Computed values

r²SCAN gives HfNbPt$_{2}$Ge$_{2}$ (Pmn2$_{1}$) a cell volume per atom of 16.3 Å^3/atom. MACE-MPA-0+D3(BJ) (machine-learned potential) predicts that CsKCeI$_{5}$Br (Cm) (periodic 1/1 multilayer) has a cell volume per atom of 43.3 Å^3/atom. GGA-PBEsol predicts that LaAgO2 (P2/c) has a cell volume per atom of 17.8 Å^3/atom. GGA-PBEsol predicts that Cd$_{5}$Y (Cmmm) has a cell volume per atom of 22.0 Å^3/atom.